Simulation summary

When intermetallic Ti2TaPt3 [Imma, No. 74] is calculated with HSE, the density of states within about 0.4 eV of the Fermi level is 0.602 states/eV per atom.

When BaIrOS [P21/m, No. 11] is calculated with LAK, the density of states within about 0.4 eV of the Fermi level is 0.355 states/eV per atom.

When a cadmium dopant on a silver site (Cd_Ag) in intermetallic AgInSn2 [P4/mmm, No. 123] (1-in-9 replacement) is calculated with r²SCAN (remark: doubtful), the density of states within about 0.4 eV of the Fermi level is 0.376 states/eV per atom.

When a neutral N interstitial in AgZn5Ga4 [R-3m] (40-atom cell) is calculated with GGA-PBEsol, the density of states within about 0.4 eV of the Fermi level is 0.293 states/eV per atom.

When intermetallic Ba3LaIn4 [P4/mmm, No. 123] is calculated with r2SCAN+SOC, the density of states within about 0.4 eV of the Fermi level is 0.688 states/eV per atom.

We ran r²SCAN on Ti3Cu [Pm-3n] and found that its density of states within about 0.4 eV of the Fermi level is 1.127 states/eV per atom.

When intermetallic NbMoPt4 [Pmmm, No. 47] is calculated with r²SCAN, the density of states within about 0.4 eV of the Fermi level is 0.567 states/eV per atom.

When MnNiSe2 (manganese nickel selenide) [P-3m1, No. 164] is calculated with r²SCAN, the density of states within about 0.4 eV of the Fermi level is 0.603 states/eV per atom, the spin polarisation near the Fermi level is -25.62 % and the largest spin moment on one atom is 4.546 μB.

When epsilon-Ag3Sn [Pmmn, No. 59] is calculated with GAM, the density of states within about 0.4 eV of the Fermi level is 0.252 states/eV per atom.

We ran TASK on a neutral nitrogen interstitial defect (N_i) in intermetallic SrPtGa [P-6m2, No. 187] (simulation box of 24 atoms) and found that its density of states within about 0.4 eV of the Fermi level is 0.453 states/eV per atom.

When intermetallic Ti3Bi [C2, No. 5] is calculated with HSE, the density of states within about 0.4 eV of the Fermi level is 0.615 states/eV per atom.

We ran HSEsol on the neutral oxygen vacancy (V_O) (next to 2 O, 1 Ru and 2 W) in RuWO5 (ruthenium tungsten oxide) [Pmma, No. 51] (simulation box of 28 atoms) and found that its density of states within about 0.4 eV of the Fermi level is 0.134 states/eV per atom.

When a mercury dopant on an aluminum site (Hg_Al) (site 2 of 5) in intermetallic NbWAl10 [P312, No. 149] (1-in-40 replacement) is calculated with SCAN, the density of states within about 0.4 eV of the Fermi level is 0.371 states/eV per atom.

When a neutral oxygen interstitial defect (O_i) in In2AlAs3 (indium aluminum arsenide) [P-3m1, No. 164] (simulation box of 24 atoms) is calculated with LDA, the density of states within about 0.4 eV of the Fermi level is 0.381 states/eV per atom.

We ran HSE on a neutral lanthanum-on-indium antisite (La_In) (8-fold site) in intermetallic La3Zn8In3 [C2/m, No. 12] (simulation box of 28 atoms) and found that its density of states within about 0.4 eV of the Fermi level is 0.434 states/eV per atom.

We ran GGA-PBEsol on the neutral tin vacancy (V_Sn) in intermetallic La4Ga3Sn [Pmm2, No. 25] (simulation box of 32 atoms) and found that its density of states within about 0.4 eV of the Fermi level is 1.113 states/eV per atom.